DFT results

With RPBE, we obtain for a bcc W(111) slab (thickness t = 12.9 Å) (remark: doubtful: it includes the strain energy of another functional's geometry) a surface energy γ of 3.55 J m⁻². Measurements on W (Im-3m) find a mean surface energy of 2.9 J/m² (crystal-vapor). Calculations on Bi₃FeNi₂S₈ (space group R3̄m) with PET-OMat-S (machine-learned potential) yield a mean atomic volume of 21.3 Å3/atom.